{"compound": "pristine monoclinic HfO₂(-111)", "system": "surface O atom (bonded to 2 Hf, and to Sn of the adsorbate; 0.1 Å above the adsorbate-free surface's top heavy atom) beside the adsorbed product of the step Sn(NMe2)4 → Sn(NMe2)3* + NMe2*, coverage 0.76 × 10¹⁴ cm⁻²", "method": "r2SCAN on r2SCAN+rVV10 geometries", "remark": "the product may have lower forms", "Bader charge of O (ground state) [e]": -1.27, "Bader charge of O (with the core hole, counting its charge) [e]": -0.78}
{"compound": "dehydrated amorphous SiO₂ surface exposing strained silicon atoms and bearing 1.4 free OH groups per square nanometer", "system": "O atom (bonded to C and Si; one of 3 alike) of intact adsorbed Si(OEt)4, coverage 0.69 × 10¹⁴ cm⁻²", "method": "r2SCAN+rVV10", "remark": "one small patch, and a learned potential made the glass; the surface is metastable, as it has a lower form; at best metastable, as a reacted form is lower", "bond length O-C [Å]": 1.44, "bond length O-Si [Å]": 1.61, "height above the adsorbate-free surface's top heavy atom [Å]": 2.0}
{"compound": "second intermediate in the aqueous cleavage of the Si-As bond of SiH2(OH)-AsH2 (a cluster model of arsenic-doped silicon) by F⁻ with NH4⁺", "system": "3 further explicit waters, etchant at 1 mol/L, its parts already together, associative path; at this point: with the bond broken and a new group on the center", "method": "B3LYP-D4/C-PCM", "Si-As distance (bond to the leaving group) [Å]": 4.224, "Si-F distance (new bond) [Å]": 1.638, "angle between the new bond and the bond to the leaving group [degrees]": 94}
{"compound": "non-crystalline In–Ga–Zn oxide with [In]:[Ga]:[Zn] = 1:2:1", "system": "O atom (bonded to 1 In, 1 Ga and 1 Zn; 3.28 Å from the defect) at an O vacancy with one H 3.9 Å away (charge -1; as H on metal; the missing O was bonded to 1 In, 2 Ga and 1 Zn; the metals nearest to the vacant site are Ga at 1.8 Å, In at 2.0 Å, In at 2.2 Å, Zn at 2.5 Å and In at 3.2 Å)", "method": "r2SCAN", "remark": "such values missed their lab check; a learned potential made the glass; the structure isn't a minimum in HSE06; metals trap two of the electrons, and in HSE06 such forms are almost never as stable as charge +1", "quadrupole coupling C_Q of ¹⁷O [MHz]": 4.95, "field-gradient asymmetry η": 0.47}
{"compound": "hexagonal 2H-WS₂ (P63/mmc) with W sites 4.17% occupied by Os (7.7×10²⁰ dopants/cm³)", "system": "bulk, neutral dopants in a periodic supercell, pristine r2SCAN+rVV10 lattice constants, C2v site symmetry, SOC neglected", "method": "TASK on r2SCAN+rVV10 geometries", "remark": "not checked against measurements", "shift of the valence band edge on doping (aligned at the host's cores) [eV]": -0.119, "spectral weight kept by the valence band edge [%]": 79, "share of the valence band edge on Os [%]": 8.4, "shift of the conduction band edge on doping (aligned at the host's cores) [eV]": 0.029, "spectral weight kept by the conduction band edge [%]": 73, "share of the conduction band edge on Os [%]": 1.4}
{"compound": "Ru(dmbd)(CO)3 adsorbed on Al-terminated RuAl(100) precovered with 22.3 Ru per nm²", "system": "1.61 nm² cell, dmbd: 2,3-dimethylbutadiene", "method": "r2SCAN+rVV10//rev-vdW-DF2", "remark": "the same calculation in rev-vdW-DF2 missed its lab check on clean surfaces; may include the slab's own magnetism; an adsorbed state may be short-lived; it may split as it lands; the search may have missed a lower arrangement of the layer", "adsorption energy (negative if bound) [eV]": -5.49}
{"compound": "a-HfO₂/a-SiO₂ stack", "system": "O atom (bonded to 1 O at 1.45 Å and 2 Hf at 2.21 to 2.24 Å; 2.8 Å from the defect's centre; 3.0 Å into the amorphous HfO2 from the interface) at interstitial O (charge +2; 1.8 Å into the amorphous HfO2 from the interface) in a stack", "method": "r2SCAN ΔSCF on HSE06 geometries", "remark": "atoms' shifts narrowly missed their lab check; one small model of the interface; includes a wider rearrangement of the stack; atoms move off their sites; a final state kept from drawing electrons into an empty level", "core-level O 1s binding-energy shift (relative to the mean line inside the amorphous HfO2 without the defect) [eV]": 3.17}
{"compound": "α-gallium nitride", "system": "Sc–Cd complex (Sc_Ga–Cd_Ga), charge 0, spin 1/2, about Cs symmetry, nucleus: Ga with 4 N at 1.94 to 1.95 Å, 4.37 Å from the atom with the most spin, mean of 2 alike", "method": "HSE06", "quadrupole coupling eQVzz/h of ⁶⁹Ga [MHz]": 2.52, "field-gradient asymmetry η": 0.87, "net spin on the atom (in its Voronoi cell) [electrons]": 0.000, "net s spin on the atom (in its PAW sphere) [electrons]": -0.001, "net d spin on the atom (in its PAW sphere) [electrons]": 0.001}